First-principles data

electron-induced dipolar dissociation of gaseous W(O)H into H⁻ and WO⁺ by B2GP-PLYP-D3(BJ)//ωB97X-D3(BJ) (remark: not checked against measurements) => minimum energy thermochemically required for the reaction at 0 K 9.97 eV
α-cristobalite SiO2(101) with 4.9 Q³ silanols/nm², C atom (bonded to H and 2 C; one of 3 alike) of intact adsorbed MgCp2, adsorbed at an areal density of 0.61/nm² by r2SCAN on r2SCAN+rVV10 geometries (remark: partly dissociated, with a bond stretched by over 18%) => Bader charge on C in the ground state -0.05 e, final-state Bader charge of C, including the core-hole charge -1.22 e, Bader electrons gained by the adsorbate upon core-hole creation (overestimates the charge transfer) 0.08, highest minus lowest initial-state C 1s core-level shift (CLS) among like atoms 0.15 eV
Si(100)-(2×1):H with H–Si–Si–H dimers, surface Si atom (bonded to 3 Si, and to Zr of the adsorbate; level with the adsorbate-free surface's top heavy atom) beside the adsorbed product of the step Si-H* + ZrCl4 → Si-ZrCl3* + HCl, adsorbed at an areal density of 0.85/nm² by r2SCAN on r2SCAN+rVV10 geometries (remark: the product may have lower forms) => Bader charge on Si in the ground state -0.31 e, final-state Bader charge of Si, including the core-hole charge -1.41 e
2H-MoTe2:Nb (P63/mmc, 12.5% Mo-site substitution, [Nb] = 1.6×10²¹ cm⁻³), bulk layered host at its undoped r2SCAN+rVV10 lattice constants, regularly spaced neutral dopants, without spin-orbit effects by LAK on r2SCAN+rVV10 geometries (remark: not checked against measurements) => Nb-projected weight of the conduction-band edge 3.7 %, conduction-band-edge spin splitting ΔEc (minority − majority) 0.010 eV
LaF3(0001), reaction La* + 3 F* + HCOOH(g) → La vacancy + LaF2(HCOO)(g) + HF(g) at a top La atom (originally bonded to 9 F), 1.33 nm² cell by ωB97M-V//r2SCAN+rVV10 (remark: r2SCAN+rVV10 missed its lab check on which materials etch) => overall energy of reaction per atom etched 6.27 eV
Cl in fcc Ir at the Σ = 11 symmetric tilt boundary, GB plane (113), rotation axis [1-10], one solute per 0.86 nm² of boundary area by RPBE (remark: only its sign in r2SCAN was checked against measurements) => change in ideal work of separation per segregant atom, Rice-Wang thermodynamic model, segregant remaining at its as-fractured site (negative if embrittling) -5.11 eV
OH/H2O-terminated GaN(0001) (3:1 ratio, one ligand on every top Ga), etch step *Ga + *OH + HCl(g) → *Ga-Cl + H2O(g) (HCl turning OH into H2O), cell area 1.05 nm² by transition-state theory on RPBE//r2SCAN+rVV10 (remark: not checked against measurements; a higher saddle may lie on the way; other bonds change too; the polar slab has an unscreened field; the products lie above the transition state; the saddle covers only a later part of the step; the saddle may be that of another motion; the surface is metastable, as it has a lower form) => log10 r (r in s⁻¹ per free site) from the gas phase at 1 Torr, 250 °C -1.4, log10 r (r in s⁻¹ per free site) from the gas phase at 1 Torr, 600 °C -0.5
MoO2Cl2 on amorphous InGaZnO4 with 6.9 OH/nm², molecular adsorption, coverage 0.86 nm⁻² by ωB97M-V//r2SCAN+rVV10 (remark: not checked against measurements; partly dissociated, with a bond stretched by over 18%; one small patch, and a learned potential made the glass; the surface is metastable, as it has a lower form; at best metastable, as a reacted form is lower in r2SCAN+rVV10; a bond of the surface opens) => adsorption energy (negative if bound) -1.79 eV
isolated neutral O–Ag diatomic system, most stable electronic state found by scalar-relativistic r2SCAN => energy of the highest occupied orbital at an internuclear distance of 0.5 Å -5.38 eV, energy of the highest occupied orbital at an internuclear distance of 0.6 Å -5.19 eV, energy of the highest occupied orbital at an internuclear distance of 0.7 Å -5.19 eV, energy of the highest occupied orbital at an internuclear distance of 0.8 Å -5.14 eV, energy of the highest occupied orbital at an internuclear distance of 0.9 Å -5.14 eV, energy of the highest occupied orbital at an internuclear distance of 1 Å -5.32 eV
aqueous half-reaction [Cu(C10H12N2O8)]²⁻ + H2O + e⁻ ⇌ [Cu(C10H12N2O8)(H2O)]³⁻, ligand, in any protonation state: ethylenediaminetetraacetate by r2SCAN-D4/SMD//B3LYP-D4 with no outer waters and a literature proton hydration energy (remark: the same calculation in ωB97M-V/SMD missed its lab check; the method's mean absolute error on like measurements is 0.26 V) => standard electrode potential relative to the standard hydrogen electrode (SHE) -1.19 V
Σ55 (9-52)[11-2] symmetric tilt grain boundary in bcc Ta by LAK + Landauer transport (remark: the same calculation in r2SCAN missed its lab check; may depend on the cell's size) => specific resistance 1.26 fΩ m², mean probability of electron backscattering at the interface 67.4 %, area-normalised Landauer conductance, G/A 0.5372 ×10¹⁵ S/m²
otherwise clean Si(001)-2×1 with one Ge atom occupying the closest equivalent top site that is not bonded to the site, reaction SiH2Cl* → SiHCl* + H* (decomposition of an adsorbed fragment; the group's H moves to a surface Si atom that is three or more bonds from its site, and its Si atom bonds to a surface Ge atom that is two bonds from its site) at the two atoms of one dimer (Si-SiH2Cl and Si-Cl), surface supercell of 2.36 nm² by r2SCAN+rVV10 (remark: a bare dimer is flat rather than buckled in some state; a structure isn't fully relaxed) => ZPE correction to the barrier -0.11 eV
C in Fd-3m, N on C's site by DFT-HSE06 (remark: the host's gap may be too narrow; this method missed its lab check) => (0/+1) level relative to the valence band maximum 3.45 eV, (0/+1) level's depth below the conduction band minimum 1.85 eV, (-1/0) level relative to the valence band maximum 4.55 eV, (-1/0) level's depth below the conduction band minimum 0.75 eV [measured: C (diamond, Fd-3m): defect level below the conduction band 1.7 eV (for N, donor), defect level below the conduction band 1.7 eV (for N, donor, deep level)]
1T'-TaTe2 in C2/m, r2SCAN structure, axes b < c < a by HSE06 + Boltzmann transport with a constant mean free path (remark: not checked against measurements; without dispersion, so weakly bound layers or chains may lie too far apart) => orbital magnetoresistance with the field perpendicular to the current (three-axis average, field × mean free path = 100 T nm) 3.2 %, orbital magnetoresistance with the field perpendicular to the current (three-axis average, field × mean free path = 1000 T nm) 71 %, longitudinal Lorentz-force magnetoresistance Δρ/ρ0 (three-axis mean, B × mean free path = 100 T nm) 2.1 %, longitudinal Lorentz-force magnetoresistance Δρ/ρ0 (three-axis mean, B × mean free path = 1000 T nm) 36 %
AlN(0001) with 75% of the surface Al atoms bearing NH2 and 25% bearing NH3, bis(2,4-dimethylpentadienyl)ruthenium adsorbed, supercell area of 1.00 nm² by transition-state theory on HSE06-D3(BJ)//r2SCAN+rVV10 (remark: not checked against measurements; the polar slab has an unscreened field) => Arrhenius activation energy for molecular desorption (250 °C) 0.62 eV, log10 of the rate constant for non-dissociative desorption in s⁻¹ at 150 °C 10.0, log10 of the rate constant for non-dissociative desorption in s⁻¹ at 250 °C 11.4, log10 of the rate constant for non-dissociative desorption in s⁻¹ at 350 °C 12.3, log10 of the rate constant for non-dissociative desorption in s⁻¹ at 450 °C 13.0
second transition state in the aqueous cleavage of the Si-Si bond of Si(SiH3)(OH)2-SiH3 (a cluster model of silicon) by HO2⁻ (keeping its O-O bond), 3 further explicit waters, etchant at 1 mol/L, associative path; at this point: Si-Si breaks and H transfer by B3LYP-D4/C-PCM => Si(central)–Si(leaving) bond length 3.373 angstrom, imaginary frequency magnitude 58 cm-1